Computed values

NaFeAs (sodium iron arsenide) in P4/nmm, no. 129, neutral vacancy on the sodium sublattice, 24 atoms per supercell / GGA-PBE (remark: doubtful: the cells may be in different spin or electronic states, so their differences needn't come from the stated change) / cell spin magnetic moment: 0.874 μB
K2CuAs in Cmcm, no. 63, neutral vacancy on the arsenic sublattice, 32 atoms per supercell / rSCAN / cell spin magnetic moment: 1 μB / maximum local spin moment: 0.030 μB
In5GaPAs5 in P3m1, no. 156, neutral arsenic-on-indium antisite (site 5 of 5), 36 atoms per supercell / DFT-LDA / cell spin magnetic moment: 0.090 μB / maximum local spin moment: 0.021 μB
delafossite CuInO2 in R-3m, Ti substituting for In, 1 in 7 / GGA-PBE (remark: doubtful) / cell spin magnetic moment: 0.332 μB / maximum local spin moment: 0.173 μB
Sc2InN3 in I4/mmm, neutral In vacancy, 30-atom cell / r²SCAN (remark: doubtful: the moment doesn't fit the electron count, so bands are partly filled on this k-mesh) / cell spin magnetic moment: 2.731 μB / maximum local spin moment: 0.284 μB
Li7BiO6 in R3, Cl substituting for O (5-fold site), 1 in 12 / GGA-PBEsol / cell spin magnetic moment: 0.983 μB / maximum local spin moment: 0.155 μB
MnNiCl4, indium incorporated on the manganese sublattice in a sheet, 25% In substitution / LDA+U / cell spin magnetic moment: 22 μB / maximum local spin moment: 4.566 μB
InAlO3 in P63/mmc, no. 194, neutral vacancy on the indium sublattice, 30 atoms per supercell / DFT-LDA / cell spin magnetic moment: 3 μB / maximum local spin moment: 0.318 μB
ScGaO3 in R3c, Ti substituting for Sc, 1 in 8 / GGA-PBEsol / cell spin magnetic moment: 0.925 μB / maximum local spin moment: 0.761 μB
YAlO3 (yttrium orthoaluminate) in R32, no. 155, neutral vacancy on the yttrium sublattice, 40 atoms per supercell / GGA-PBE / cell spin magnetic moment: 3 μB / maximum local spin moment: 0.377 μB
HfSiO4 (hafnium silicate) in F-43m, no. 216, aluminum incorporated on the silicon sublattice, substitution level 1/4 / BLYP / cell spin magnetic moment: 1 μB / maximum local spin moment: 0.122 μB
TiTaCo3Al3 in P-4m2, neutral Al-on-Ti antisite, 32-atom cell / GGA-PBEsol (remark: doubtful) / cell spin magnetic moment: 0.097 μB / maximum local spin moment: 0.019 μB / near-E_F spin polarization: -1.53 %